Q: What does DFT (PBEsol) give for CaLaPd2Si4 in Amm2, #38?
A: The compression modulus is 106 GPa.

Task: estimate the HSE06 hybrid DFT result for WCo2Zn in P4/mmm (-2.4% biaxial strain in the (001) plane).
Answer: mean density of states in a window of roughly ±0.2 eV centred on EF 0.414 states/eV per atom and average Fermi velocity 6.655 10⁵ m/s

Task: estimate the DFT (PBEsol) result for CoNi2Pb in P4/mmm, #123.
Answer: formation enthalpy 0.24 eV per atom

Task: estimate the SCAN result for Pb2HgSe3 in Immm, #71.
Answer: calculated energy gap 0.00 eV

Task: estimate the DFT (PBEsol) result for LaNa2BiS4 in P-1 (-3% uniaxial strain along [001], other dimensions held).
Answer: me* 0.86 m0

Q: What does PET-OMAD-S (machine-learned potential) give for YTi2Ge4 in Immm?
A: The Hill shear modulus is 42.14 GPa, the aggregate Young's modulus Y (VRH) is 110.4 GPa, the isotropic Poisson ratio (VRH) is 0.310, the aggregate compressional wave velocity VP is 4.925 km/s, the isotropic aggregate VS is 2.582 km/s and the Debye temperature ΘD from the average sound velocity is 329.1 K.

Task: estimate the DFT (PBEsol) result for Au3In in Pmmn (+0.75% biaxial strain in the (001) plane).
Answer: calculated energy gap 0.00 eV

Task: estimate the HLE16 result for RbKSnCl6 in I-4.
Answer: mean electronic dielectric constant ε∞ 2.389 and mean long-wavelength refractive index 1.546

Q: What does rev-vdW-DF2 give for Ti2V2SSe7 in P3m1, #156?
A: The mean atomic volume is 20.6 Å3/atom.

Q: What does DFT (PBEsol) give for MoCuAl2 in P4/mmm, #123 ((100)-plane biaxial strain: +2.4%)?
A: The reflectance (589 nm) is 44.42 %, the refractive index at 589 nm is 3.277, the extinction coefficient κ (λ = 589 nm) is 2.300, the refractive index at 193 nm is 2.087 and the extinction coefficient κ (λ = 193 nm) is 2.552.

Task: estimate the HSE06 hybrid DFT result for MgCd3Zn2S6 in P3m1, #156 ((11-20)-plane biaxial strain: -3%).
Answer: calculated energy gap 2.53 eV

Q: What does r2SCAN meta-GGA give for SrZrN2 in I-42d (at 3 GPa)?
A: The mean atomic volume is 17.2 Å3/atom.

Task: estimate the B1WC result for K2NiF4-type Ca2GeO4 in I4/mmm, #139 ((001)-plane biaxial strain: +1.5%).
Answer: calculated minimum direct energy gap 5.199 eV

Task: estimate the GFN1-xTB (tight binding) result for Pt6Se in R-3m (remark: without LO-TO splitting).
Answer: highest Γ-point phonon frequency 153 1/cm

Q: What does SevenNet-0+D3(BJ) (machine-learned potential) give for C4H10O in P1, #1 (remark: without LO-TO splitting)?
A: The highest Γ-point phonon frequency is 3184 1/cm.

Q: What does DFT (PBEsol) give for CoAg6Al in P4/mmm, #123 ((001)-plane biaxial strain: +0.75%)?
A: The mean density of states in a window of roughly ±0.4 eV centred on EF is 0.600 states/eV per atom, the largest local spin magnetic moment μ_spin is 1.666 μ_B, the strain energy per atom is 0.598 meV atom⁻¹ and the mean in-plane stress (negative in compression) is 0.810 GPa.

Q: What does HSE06 hybrid DFT give for Ni5In2 in Cccm, #66 ((001)-plane biaxial strain: -3%)?
A: The mean density of states in a window of roughly ±0.4 eV centred on EF is 0.404 states/eV per atom, the strain energy per atom is 19.05 meV atom⁻¹ and the mean in-plane stress (negative in compression) is -7.492 GPa.

Q: What does HSE06+BSE give for MgLa2VO6 in R-3, #148 (remark: doubtful)?
A: The lowest direct exciton binding energy is 1.817 eV and the lowest optically allowed excitonic transition energy is 2.529 eV.

Q: What does rVV10 give for C12H12S4 in P21/c, #14 (pressurized to 8 GPa) (remark: doubtful: the cell isn't fully relaxed)?
A: The frequency of the lowest Γ-point optical mode (negative values denote imaginary frequencies) is 37.11 1/cm.

Q: What does MACE-MPA-0 (machine-learned potential) give for Ta5Mo in Cmmm?
A: The frequency of the lowest Γ-point optical mode (negative values denote imaginary frequencies) is 85.83 1/cm.

Q: What does r2SCAN meta-GGA give for HfMoW2Si4 in Pmmm, #47?
A: The mean atomic volume is 15.0 Å3/atom.

Q: What does HSE06 hybrid DFT give for ZrMn6GaSn5 in P-6m2, #187 (at the lattice parameters of ZrMn6GaPb5)?
A: The calculated energy gap is 0.00 eV.

Q: What does rev-vdW-DF2 give for WMo3Se3Te5 in P3m1 (-1.5% biaxial strain in the (0001) plane)?
A: The strain component in the direction normal to (0001) is 0.741 %.

Task: estimate the r2SCAN meta-GGA result for Fe5Ni2 in C2/m, #12.
Answer: mean density of states in a window of roughly ±0.2 eV centred on EF 0.677 states/eV per atom, near-EF spin polarization -62.30 % and largest local spin magnetic moment μ_spin 2.881 μ_B